Computed values

formula; symmetry; case; theory; remark; thermodynamic transition level +1/0 above the valence band edge for +2% biaxial strain on (001), in the most stable defect orientation [eV]
C; Fd-3m; Ga at a substitutional site, lowest-energy structure taken separately for each charge; HSE06; a charge isn't stable at this strain; -0.150
Si-I; -; Cu at a substitutional site, lowest-energy structure taken separately for each charge; HSE06; "the spin is unsure; a charge isn't stable at this strain"; -0.036